Simulation summary

According to HSE06-D3(BJ)//r2SCAN+rVV10, the etch step (*O)3SiF + HCl(g) → (*O)2SiClF + *OH (HCl breaking the Si-O back bond) on amorphous SiO2 with 1.4 free OH per nm² (at the Si that starts bonded to F at 1.58, O at 1.63, O at 1.63 and O at 1.65 Å, whose 1.65 Å bond breaks, 1.45 nm² cell) (remark: not checked against measurements; one patch of a glass that a learned potential made; one site of one small amorphous model; the surface is metastable, as it has a lower form) has a pre-reaction adsorption energy (negative = favorable) of -0.47 eV.
According to RPBE//r2SCAN+rVV10, the reaction AsH3(g) → AsH2* + H* (dissociative adsorption) at two neighbouring rebonded atoms at a step's foot (bare Ge and bare Ge) on otherwise H-covered Si(001)-2×1 with rebonded SB steps (4.73 nm² cell) (remark: not checked against measurements) has an adsorption energy prior to reaction, negative for binding of -0.38 eV and a reaction energy ΔE, separated reactants → product of -1.66 eV.